Simulation summary

Calculations on Zr₆CdAg (#200) with DFT (LDA) yield an energy of formation of -0.12 eV per atom.
Calculations on Cd₆STe₅ (#21) with DFT (LDA) yield a theoretical smallest direct gap of 0.402 eV.
With TASK, we obtain for Al₂Se₅ (#87) (+0.5% (001) biaxial strain) a theoretical smallest direct gap of 2.472 eV.
Calculations on BaPb₂O₃ (#71) with DFT-PBEsol yield a hole mass (harmonic mean over directions) of 0.349 m_e.
Calculations on TiSiC₂ (#156) with DFT (LDA) yield a volume of 11.3 Å³ per atom.
With AM05, we obtain for AgFeI₄ (#82) (remark: not the ground state) an energy of formation of -0.37 eV per atom.
With DFT (LDA), we obtain for HfZr₂ (#191) a density of states within about 0.2 eV of the Fermi level of 0.800 states/eV per atom and a mean Fermi velocity of 3.807 10⁵ m/s.
With hybrid DFT (HSE06), we obtain for CuAgSiSe3 (P21) an energy of formation of -0.39 eV per atom.
Calculations on YTaO₄ (#141) with hybrid DFT (HSE06) yield a theoretical band gap of 6.02 eV. Experiment gives YTaO4 (phase not stated) an optical gap of 5.1 eV (undoped, absorption and luminescence spectra).
With EAM (force field), we obtain for Co₂Fe₇ (#162) (remark: without LO-TO splitting) a top optical phonon of 252 cm⁻¹.
With rVV10, we obtain for SnIn₄Te₇ (#164) an elastic constant C33 of 39.41 GPa, an elastic constant C44 of 6.96 GPa and a Poisson's ratio (Hill average) of 0.359.
With DFT-PBEsol, we obtain for Sn₂Te₅ (#12) a shear modulus (Hill average) of 10.70 GPa, a Young's modulus (Hill average) of 26.77 GPa, a Poisson's ratio (Hill average) of 0.252, a longitudinal speed of sound in a polycrystal of 2.266 km/s, a transverse speed of sound in a polycrystal of 1.306 km/s and an elastic Debye temperature of 134.4 K.
With SevenNet-0 (machine-learned potential), we obtain for Ca₄Au₄BiSb₃ (#215) a bulk modulus of 52 GPa.
With DFT (r2SCAN), we obtain for HfPbGe₂O₈ (#65) a bulk modulus of 216 GPa.
Calculations on ordered Sn₀.₈Ge₀.₂Te (#79) (+2.25% [100]/[001] shear strain) with PET-OMat-S (machine-learned potential) yield an energy relative to the unstrained cell of -1.358 meV/atom and a shear stress of -0.023 GPa.
With PBEsol0, we obtain for ordered GaBr₀.₅Cl₀.₅ (#38) a theoretical band gap of 1.48 eV.
Calculations on MgCuP (P4/nmm) with DFT (LDA) yield a lowest optical phonon at the zone centre (negative if imaginary) of 123.0 cm⁻¹.
With LAK, we obtain for Sc₅Te (#123) a density of states within about 0.2 eV of the Fermi level of 1.100 states/eV per atom.
Calculations on TaNb3Mn2 (Fmm2) with MACE-MPA-0 (machine-learned potential) yield a bulk modulus of 191 GPa.
With hybrid DFT (HSE06), we obtain for VP (#187) a theoretical band gap of 0.00 eV.
Calculations on In2Au2Ag (P-3m1) with MACE-MPA-0 (machine-learned potential) yield an energy of formation of -0.17 eV per atom.
Calculations on WPd2 (I4/mmm) with PET-OMAD-S (machine-learned potential) yield a lowest optical phonon at the zone centre (negative if imaginary) of 126.6 cm⁻¹.
With DFT (r2SCAN), we obtain for Zr2Ge (I4/mcm) an electrons' mean free path at 300 K of 8.974 nm.
Calculations on Na2CuAsS4 (I-42m) with MACE-MPA-0 (machine-learned potential) (remark: doubtful: the cell is unstable against strain in DFT) yield a shear modulus (Hill average) of 7.02 GPa, a Young's modulus (Hill average) of 19.74 GPa, an elastic constant C11 of 42.05 GPa, an elastic constant C12 of 30.23 GPa, an elastic constant C13 of 27.59 GPa and an elastic constant C33 of 60.48 GPa.
With PET-MAD-S 1.6 (machine-learned potential), we obtain for VRh7 (Fm-3m) an energy of formation of -0.21 eV per atom.
With DFT-PBEsol, we obtain for MoNbCSn (#164) a lowest optical phonon at the zone centre (negative if imaginary) of 64.16 cm⁻¹, a resistivity from phonons at 300 K (in the basal plane) of 26.34 μΩ cm, a resistivity from phonons at 300 K (along c) of 46.17 μΩ cm, an electron-phonon coupling constant λ of 0.599 and an electrons' mean free path at 300 K of 4.129 nm.
With DFT-PBEsol, we obtain for In₂PTe (#123) a theoretical band gap of 0.00 eV.
With DFT (r2SCAN), we obtain for Ti2AuNiAl2 (P-6m2) a volume of 15.1 Å³ per atom.
With hybrid DFT (HSE06), we obtain for K₂Cd₂OSe₂ (#12) a lattice constant a of 13.16 Å, a lattice constant b of 4.236 Å, a lattice constant c of 7.612 Å, a density of 4.376 g/cm³, a mean distance to the nearest neighbour of 2.489 Å and a β of the conventional cell of 121.4 °.
Calculations on In6PAs2Sb3 (P3m1) with DFT-PBEsol yield a volume of 30.9 Å³ per atom.
Calculations on TiSi₂C₃ (#156) with MS1 yield an energy of formation of -0.13 eV per atom.
Calculations on Ru₂ZnAl₃ (#65) with hybrid DFT (HSE06) yield a theoretical band gap of 0.00 eV.